DFT results

Task: estimate the RPBE//rev-vdW-DF2 result for the reaction IrF* → Ir* + F* on Al/Ir-terminated IrAl(110) precovered with 15.6 Al per nm² (1.02 nm² cell) (remark: the surface itself rearranges; no saddle, as the path falls straight to the products).
Answer: height of the proposed path's energy maximum above the individually adsorbed products 1.19 eV